First-principles data

Mn3SnSe5 (C222_1) by r²SCAN+rVV10 -> magnetic moment per atom 0.00 Bohr magnetons per atom
AgHgSI (Pmma) by r²SCAN+D4 -> magnetic moment per atom 0.00 Bohr magnetons per atom
(Cl3)(AsF6) (P2/c) by r²SCAN+rVV10 -> magnetic moment per atom 0.00 Bohr magnetons per atom
Y2NiSi2 (Cmcm) by r2SCAN -> magnetic moment per atom 0.04 Bohr magnetons per atom
YPd2Ge (Pnma) by r2SCAN -> magnetic moment per atom 0.00 Bohr magnetons per atom
Li2ThSe3 (R3) by rev-vdW-DF2 -> magnetic moment per atom 0.00 Bohr magnetons per atom
YZnB4 (Cmmm) by PBE -> magnetic moment per atom 0.00 Bohr magnetons per atom
Cu3AsS4 (I-42m) by HSEsol -> magnetic moment per atom 0.00 Bohr magnetons per atom
PbHfS3 (Pnma) by r²SCAN+rVV10 -> magnetic moment per atom 0.00 Bohr magnetons per atom
CsAg5TeS2 (P4/mmm) by r²SCAN+rVV10 -> magnetic moment per atom 0.00 Bohr magnetons per atom
Li3Mg2TaO6 (Fddd) by r²SCANh -> magnetic moment per atom 0.00 Bohr magnetons per atom
Co2Mn2TeSe3 (P-3m1) by r²SCAN+rVV10 (remark: the magnetic order is undecided) -> magnetic moment per atom 1.25 Bohr magnetons per atom